## trigonal SrAg2Se2 [#164]
r²SCAN+rVV10 results
average volume of silver atoms by Bader partitioning: 21.5 Å^3
average volume of strontium atoms by Bader partitioning: 18.7 Å^3
average volume of selenium atoms by Bader partitioning: 30.0 Å^3

## BaCaMgBi2 [Cmc21]
r²SCAN+rVV10 results
average volume of barium atoms by Bader partitioning: 31.5 Å^3
average volume of calcium atoms by Bader partitioning: 15.8 Å^3
average volume of magnesium atoms by Bader partitioning: 8.7 Å^3
average volume of bismuth atoms by Bader partitioning: 58.5 Å^3

## orthorhombic Ca3Ni2Si7 [#65]
r²SCAN results
average volume of calcium atoms by Bader partitioning: 12.4 Å^3
average volume of nickel atoms by Bader partitioning: 15.6 Å^3
average volume of silicon atoms by Bader partitioning: 19.3 Å^3

## trigonal RbSc(SeO4)2 [#147]
r²SCAN results
average volume of rubidium atoms by Bader partitioning: 27.4 Å^3
average volume of scandium atoms by Bader partitioning: 8.4 Å^3
average volume of selenium atoms by Bader partitioning: 8.4 Å^3
average volume of oxygen atoms by Bader partitioning: 17.4 Å^3

## rhombohedral Rb2CdHf3O8 [#160]
r²SCAN results
average volume of rubidium atoms by Bader partitioning: 27.4 Å^3
average volume of cadmium atoms by Bader partitioning: 15.4 Å^3
average volume of hafnium atoms by Bader partitioning: 10.3 Å^3
average volume of oxygen atoms by Bader partitioning: 16.4 Å^3

## orthorhombic LaY2P3 [#71]
r²SCAN results
average volume of lanthanum atoms by Bader partitioning: 21.2 Å^3
average volume of yttrium atoms by Bader partitioning: 15.6 Å^3
average volume of phosphorus atoms by Bader partitioning: 31.8 Å^3

## monoclinic SrMgUO5 [#15]
r²SCAN results
average volume of strontium atoms by Bader partitioning: 18.3 Å^3
average volume of magnesium atoms by Bader partitioning: 5.3 Å^3
average volume of uranium atoms by Bader partitioning: 14.1 Å^3
average volume of oxygen atoms by Bader partitioning: 17.4 Å^3

## Na3As [Fm-3m]
r²SCAN results
average volume of sodium atoms by Bader partitioning: 10.7 Å^3
average volume of arsenic atoms by Bader partitioning: 56.6 Å^3

## monoclinic Mg3Pd7Si4 [#12]
r²SCAN results
average volume of magnesium atoms by Bader partitioning: 6.0 Å^3
average volume of palladium atoms by Bader partitioning: 20.3 Å^3
average volume of silicon atoms by Bader partitioning: 14.7 Å^3

## filled skutterudite YFe4P12
r²SCAN results
average volume of yttrium atoms by Bader partitioning: 13.7 Å^3
average volume of iron atoms by Bader partitioning: 10.0 Å^3
average volume of phosphorus atoms by Bader partitioning: 15.0 Å^3

## RbCuF5 [P4/mmm]
r²SCAN results
average volume of rubidium atoms by Bader partitioning: 25.4 Å^3
average volume of copper atoms by Bader partitioning: 6.3 Å^3
average volume of fluorine atoms by Bader partitioning: 15.1 Å^3

## triclinic MoSe6ICl6 [#2]
r²SCAN+U+rVV10 results
average volume of molybdenum atoms by Bader partitioning: 11.4 Å^3
average volume of selenium atoms by Bader partitioning: 26.6 Å^3
average volume of iodine atoms by Bader partitioning: 41.1 Å^3
average volume of chlorine atoms by Bader partitioning: 28.4 Å^3